First-principles data

crystal & space group & theory & calculated VBM–CBM gap [eV] \\
\hline
Ta2NbAsO10 & Amm2 & PBE & 3.10 \\